{"formula": "monoclinic HfO2", "sg": "P21/c", "case": "Ti on Hf's site next to interstitial N, net spin 1 μB at charge 0 and 0 μB at charge -1", "xc": "HISS", "remark": "one charge is never the lowest (negative U)", "configuration coordinate displacement ΔQ for the 0/-1 transition [amu^½ Å]": 3.35, "peak atomic displacement for the 0/-1 charge-state pair [Å]": 0.27}
{"formula": "monoclinic ZrO2, space group P21/c, doped with scandium (12.5% of cation sites) and containing 3.12% compensating oxygen vacancies", "case": "epitaxially strained to the (001) plane of the polar phase at 0% biaxial strain, in its own lowest-energy orientation, single Zr28Sc4O62 SQS", "xc": "r2SCAN+rVV10", "remark": "not checked against measurements", "mean static k value at fixed strain": 18.8, "static permittivity normal to the film at fixed strain, with its long axis along the film's normal and its twofold axis in the film's plane": 16.4, "mean electronic dielectric constant": 4.78, "minimum principal value of the static relative permittivity tensor at fixed strain": 16.1, "median principal value of the static relative permittivity tensor, constant strain": 20.0, "maximum principal static dielectric constant, strain-clamped": 20.2}
{"formula": "Cl transport along the coincidence interface of Cu(111) with α-Al2O3(0001), Al-terminated", "case": "commensurate 13:4 interface supercell, rotated 13.9°, Al2O3 strained -4.2%/-4.2%", "xc": "RPBE", "remark": "the same calculation in r2SCAN missed its lab check; an idealized interface; metastable, as the host can rebuild around the defect; the cell's two interfaces act on each other across the thin layer", "E_seg relative to the most stable bulk Cu site (negative = bound) [eV]": -2.28}
{"formula": "amorphous In-Zn oxide (In:Zn = 1:2)", "case": "O atom (bonded to 1 In and 3 Zn; 3.65 Å from the defect) at interstitial H (charge +1; as a hydroxyl; nearest metals Zn at 2.5 Å, Zn at 2.5 Å, Zn at 2.7 Å, Zn at 2.7 Å and In at 2.8 Å)", "xc": "DFT (r2SCAN)", "remark": "such values missed their lab check; a learned potential made the glass", "electric quadrupole coupling constant C_Q of the O-17 nucleus [MHz]": -2.23, "EFG asymmetry parameter η": 0.65}
{"formula": "reaction 2 Ni(iPr-amd)2(g) + 4 [Al(CH3)2Cl]2(g) → Ni2Al3(s) + 4 Al(iPr-amd)Cl2(g) + Al(CH3)3(g) + 13 CH3(g)", "case": "iPr-amd: N,N'-diisopropylacetamidinate", "xc": "r2SCAN+rVV10//rev-vdW-DF2", "remark": "this method missed its lab check, putting depositions too far uphill", "reaction energy (electronic) [eV]": 14.86, "reaction free energy at 200 °C with each gas at 1 bar [eV]": 5.17, "reaction free energy at 300 °C with each gas at 1 bar [eV]": 3.44, "reaction free energy at 400 °C with each gas at 1 bar [eV]": 1.72}
{"formula": "zircon (ZrSiO4)", "case": "Zr monovacancy, total spin moment of 0 μB in the -2 charge state and 1 μB in the -3 charge state", "xc": "DFT (r2SCAN)", "remark": "one charge is never the lowest (negative U); this method missed its lab check", "E(2-/3-) - E_VBM [eV]": 1.14, "E_CBM - E(2-/3-) [eV]": 4.09}
{"formula": "pre-reaction complex of the gas-phase protolysis ReCl5 + CH3CH(CH3)OH → Re(CH3CH(CH3)O)Cl4 + HCl", "case": "in the S = 1 spin state", "xc": "PW6B95-D3(BJ)//ωB97X-D3(BJ) (ωB97X-V for some structures)", "remark": "not checked against measurements; strong spin-orbit coupling is left out", "enthalpy relative to the separated reactants at 298 K [kJ mol⁻¹]": -75.0}
{"formula": "a single Ag adatom on monolayer MoSe2", "xc": "DFT-PBEsol", "remark": "the same calculation in r2SCAN+rVV10 missed its lab check on barriers", "activation energy for adatom hopping along the easiest direction [eV]": 0.085}
{"formula": "cubic PtAl intermetallic", "sg": "P213", "case": "rearranged defect that replaces one Al with N", "xc": "LAK + defect scattering theory", "remark": "not checked against measurements; only the initial slope, as a whole at.% may add far less; may not be converged with the cell's size; less reliable, as a host atom has left its site; spin-orbit coupling would change it", "dρ_0/dc (c → 0) [μΩ cm per at.%]": 199}
{"formula": "ZrSi2", "sg": "Cmcm", "case": "free-standing 0.83 nm diameter [100] nanowire, 12 atoms per repeat, as Zr4Si8, 300 K, current along the wire", "xc": "RPBE on rescaled r2SCAN geometries", "remark": "not checked against measurements; partly reconstructed from the ideal cut", "ballistic conductance G_b with E_F shifted by -0.2 eV [G₀]": 1.84, "ballistic conductance G_b with E_F shifted by -0.1 eV [G₀]": 2.04, "ballistic conductance G_b with E_F shifted by +0.1 eV [G₀]": 2.40, "ballistic conductance G_b with E_F shifted by +0.2 eV [G₀]": 3.15}
{"formula": "2H-aluminum nitride", "case": "Na on the Al site, charge +1, spin 3/2, about C3v symmetry, nucleus: N with 3 Al at 1.88 to 1.91 Å and 1 Na at 2.19 Å, with the most spin, mean of 3 alike", "xc": "hybrid DFT (HSE06)", "isotropic ¹⁴N hfcc [MHz]": 6.27, "¹⁴N anisotropic hyperfine constant b (A∥ = a + 2b) [MHz]": 11.4, "¹⁴N nuclear quadrupole coupling constant [MHz]": 5.12, "EFG asymmetry parameter η": 0.02, "atomic spin population (Voronoi partitioning) [electrons]": 0.726, "s-orbital spin population in the atom's PAW sphere [electrons]": 0.016}
{"formula": "non-crystalline In-Ga oxide of metal composition In:Ga = 2:1", "case": "O atom (bonded to 3 In and 1 Ga; 2.56 Å from the defect) at an O vacancy (charge 0; the missing O was bonded to 4 In; nearest metals In at 1.8 Å, In at 1.9 Å, In at 2.4 Å, In at 2.5 Å and Ga at 3.5 Å)", "xc": "DFT (r2SCAN)", "remark": "such values missed their lab check; a learned potential made the glass", "electric quadrupole coupling constant C_Q of the O-17 nucleus [MHz]": 2.47, "EFG asymmetry parameter η": 0.15}
{"formula": "CH2CHC adsorbed on Ti5Si3(0001) exposing both Si and Ti atoms", "xc": "r2SCAN+rVV10//rev-vdW-DF2", "remark": "the same calculation in rev-vdW-DF2 missed its lab check; run without spin, with rev-vdW-DF2's change with spin added; the program warned about an electronic state", "formation energy relative to CH4(g) and H2(g) [eV]": 2.37}
{"formula": "a-SiO2/a-InGaZnO4 stack (model 2)", "case": "O atom (bonded to 1 Si at 1.64 Å, 1 In at 2.11 Å and 1 Zn at 2.18 Å; 2.9 Å from the defect's centre; 0.4 Å into the amorphous InGaZnO4 from the interface) at N on O's site with added H (charge 0; 0.6 Å into the amorphous InGaZnO4 from the interface) in a stack", "xc": "r2SCAN ΔSCF on HSE06 geometries", "remark": "atoms' shifts narrowly missed their lab check; one small model of the interface", "XPS binding-energy shift of O 1s from the same atom's defect-free value [eV]": -0.09}
{"formula": "HBr adsorbed on bare GaSb(110)", "case": "coverage 0.63 per nm², intact", "xc": "RPBE-D3//r2SCAN+rVV10", "remark": "the same calculation in r2SCAN+rVV10 missed its lab check; at best metastable, as a reacted form is lower in r2SCAN+rVV10", "binding energy to the surface (negative if bound) [eV]": -0.28}
{"formula": "bilayer of GaSe-type Ga2SSe (Se-Ga-Ga-S from the bottom) on ZrS2 midway between AbC AbbA and AbC BccB stacking", "case": "stacking listed bottom to top, anions in uppercase, layers strained to a common in-plane lattice constant", "xc": "HSE06-D3(BJ) on r2SCAN+rVV10 geometries", "remark": "not checked against measurements; sensitive to the layer spacing, which this method didn't relax", "energy relative to AbC AbbA stacking [meV per unit cell]": 30.07}
{"formula": "interstitial C near the interface of Al2O3 on 4H-SiC(0001)", "case": "0.6 Å into the amorphous Al2O3 from interface 2, the C face, (000-1), of 4H-SiC against Al2O3, bonded to 1 C + 1 O at charge +2, bonded to 1 Al + 1 C + 1 O at charge -4", "xc": "hybrid DFT (HSE06)", "remark": "one site in one model; one charge is only metastable; includes a wider rearrangement of the stack; this method missed its lab check", "(+2/0) charge transition level above the VBM of 4H-SiC [eV]": -0.40, "+2/0 charge-transition level with respect to the 4H-SiC CBM, positive below it [eV]": 3.54, "defect level (+2/0) above E_V of a-Al2O3 [eV]": 1.98, "E_c − E(+2/0), amorphous Al2O3 [eV]": 3.45, "(+1/0) charge transition level above the VBM of 4H-SiC [eV]": -1.59, "+1/0 charge-transition level with respect to the 4H-SiC CBM, positive below it [eV]": 4.73}
{"formula": "GaN(10-10), with one NH2 on each top Ga and one H on each top N, after replacing 4.1 NH2 per nm² by F", "case": "removal of one surface atom as GaF3(g), 0.99 nm² cell", "xc": "RPBE//r2SCAN+rVV10", "remark": "not checked against measurements; an upper bound", "removal energy at the easiest site found, with any ligands taken from the surface [eV]": 5.59}
{"formula": "germanium dangling bond with two Si back-bonds and one Ge back-bond near the SiO2/Si0.25Ge0.75(001) interface, Si0.25Ge0.75 relaxed", "case": "0.9 Å into the Si0.25Ge0.75 from interface 1, total charge -1, reaction: Ge-H + H in a bond of the channel → bare Ge + H2", "xc": "hybrid DFT (HSE06)", "remark": "one path at one site in one model; the bonds that change differ from those named; this method missed its lab check", "energy of the initial state relative to the neutral dangling bond alone, H2 in the gas and an electron at the conduction edge of Si0.25Ge0.75 [eV]": -0.17, "energy of the transition state relative to the neutral dangling bond alone, H2 in the gas and an electron at the conduction edge of Si0.25Ge0.75 [eV]": 0.28, "energy of the final state relative to the neutral dangling bond alone, H2 in the gas and an electron at the conduction edge of Si0.25Ge0.75 [eV]": -0.58}
{"formula": "2H-tungsten diselenide", "sg": "P63/mmc", "case": "complex of P on the Se site and a Se monovacancy, 2H polytype, at the measured lattice, charge -1, C1 symmetry, atom: the defect's P, with 3 W as neighbours", "xc": "DFT (r2SCAN)", "on-site force constant along the stiffest axis (all other atoms fixed) [eV/Å²]": 14.8, "second-largest eigenvalue of the single-atom Hessian (all other atoms frozen) [eV/Å²]": 12.9, "on-site force constant along the softest direction (all other atoms fixed) [eV/Å²]": 10.4}
{"formula": "polar Pca2₁ phase of Hf0.5Zr0.5O2 with 12.5 cat.% Y and 6.25 cat.% Mo", "case": "zero stress, single Hf13Zr13Y4Mo2O64 SQS, homogeneous polarization switching via Pbcm, O ions crossing the cation planes", "xc": "DFT (r2SCAN)", "remark": "the same calculation in r2SCAN+rVV10 missed its lab check; real films switch at far lower fields", "ideal coercive field from the steepest point of the switching energy profile, forward [MV/cm]": 18.0, "backward intrinsic coercive field (maximum-slope estimate from the switching path) [MV/cm]": 18.0}
{"formula": "amorphous In-Ga-Zn-O (In:Ga:Zn = 1:3:6)", "case": "O atom (neighbours Zn at 1.85 Å (which has 3 O), Ga at 1.96 Å (5 O), Zn at 1.98 Å (4 O), Zn at 2.10 Å (4 O); 3.27 Å from the defect) at an O vacancy (charge 0; the missing O was bonded to 4 Zn; nearest metals Zn at 1.6 Å, Zn at 1.8 Å, Zn at 1.9 Å, Zn at 2.6 Å and Ga at 3.5 Å), broadened by 1 eV, energy scale aligned to the experimental peak of ZnO", "xc": "LAK with a full core hole on r2SCAN geometries", "remark": "not checked against measurements; a learned potential made the glass", "O K-edge XAS peak cross-section (1st of 3 peaks) [Mb]": 0.77, "maximum cross-section σ_max of O K-edge absorption peak 2 of 3 [Mb]": 0.86, "photoabsorption cross-section σ at the 3rd of 3 O K-edge peaks [Mb]": 0.57}
{"formula": "otherwise clean 2×4-reconstructed GaP(001) with mixed (heteronuclear) dimers", "case": "reaction Cl* + H* → HCl(g) (recombinative desorption) at the two atoms of one dimer (Ga-Cl and P-H), computational cell spanning 2.36 nm^2", "xc": "HSE06-D3(BJ)//r2SCAN+rVV10", "remark": "not checked against measurements", "ΔE_rxn (to separated products) [eV]": 1.71}
{"formula": "zinc-blende SiGe", "case": "Fe on the Si site, an ordered alloy, charge -1, spin 5/2, about Td symmetry, nucleus: Ge with 3 Si at 2.39 Å and 1 Fe at 2.43 Å, 2.43 Å from the atom with the most spin, mean of 4 alike", "xc": "hybrid DFT (HSE06)", "remark": "the ground state is unsure; the isotropic part lacks core polarization", "principal HFCC A(⁷³Ge), smallest in magnitude [MHz]": -5.17, "germanium-73 hyperfine tensor eigenvalue with the middle absolute value [MHz]": -5.17, "largest-magnitude principal value of the ⁷³Ge hyperfine tensor [MHz]": -7.78}